monoclinic Al7Co2Fe5 (102) [P2/m] by r²SCAN => work function φ 4.4 eV
orthorhombic CaNbO3 (112) [Pnma] by r²SCAN => work function φ 3.0 eV
Ni4PdPt [P4/mmm], (113) surface by r²SCAN => work function φ 4.8 eV
Fe5Si3 [Pbam], (041) surface by r²SCAN => work function φ 4.6 eV
cubic HfInPt6 (110) [Fm-3m] by r²SCAN => work function φ 4.5 eV
tetragonal CoTi3W6 (105) [P4/mmm] by r²SCAN => work function φ 4.7 eV
hexagonal Co3Ni (20-21) [P6_3/mmc] by r²SCAN => work function φ 4.8 eV
tetragonal Ca2CuN2Ni (001) [P4_2/mnm] by r²SCAN => work function φ 2.2 eV
rhombohedral Al3Nb15Sn2 (01-18) [R32] by r²SCAN => work function φ 3.9 eV
tetragonal Fe2Mn (100) [I4/mmm] by r²SCAN => work function φ 3.7 eV
monoclinic iron monosilicide (011) [P2_1/c] by r²SCAN => work function φ 4.7 eV
rhombohedral La5Rh3Se2 (01-12) [R-3m] by r²SCAN => work function φ 2.3 eV
Co2RuBe3 [C2/m], (112) surface by r²SCAN => work function φ 4.4 eV
cubic MgNi2Ti (311) [Fm-3m], nonmagnetic calculation by r²SCAN => work function φ 3.5 eV
cubic BeNb6Sn (201) [Pm-3] by r²SCAN => work function φ 3.9 eV
Nb2Fe [I4/mmm], (105) surface by r²SCAN => work function φ 4.2 eV
monoclinic Ca2O6RuTc (211) [P2_1/c] by r²SCAN => work function φ 4.7 eV
Mn2PdPt [Cmmm], (131) surface by r²SCAN => work function φ 4.4 eV
orthorhombic AuCu2Sn (101) [Pmmn] by GGA-PBEsol => work function φ 4.4 eV
half-Heusler AsMnNi (100) by r²SCAN => work function φ 4.1 eV
cubic Fe3Mn (210) [Fm-3m] by r²SCAN => work function φ 4.0 eV
hexagonal BFeMn (10-10) [P6_3mc], nonmagnetic calculation by GGA-PBEsol => work function φ 4.9 eV
tetragonal CoFe6Rh2 (112) [I4/mmm] by r²SCAN => work function φ 4.5 eV
tetragonal Bi2O6Zn (201) [P4_2/mnm] by r²SCAN => work function φ 5.7 eV
orthorhombic HfMgN4Ta2 (201) [Pmma] by r²SCAN => work function φ 3.6 eV
TiCrGe [Pnma], (101) surface by r²SCAN => work function φ 4.1 eV
NiAs-type chromium monotelluride (11-24) by r²SCAN => work function φ 4.3 eV
tetragonal FeMn2Ru (112) [I4/mmm] by r²SCAN => work function φ 4.7 eV
cubic FeMo3 (211) [Pm-3n] by GGA-PBEsol => work function φ 4.3 eV
tetragonal molybdenum(III) oxide (100) [P4/mbm] by r²SCAN => work function φ 5.7 eV
tetragonal Mn4NiPt3 (112) [I4/mmm] by r²SCAN => work function φ 4.4 eV
Ni3Pt4 [Immm], (701) surface by r²SCAN => work function φ 5.2 eV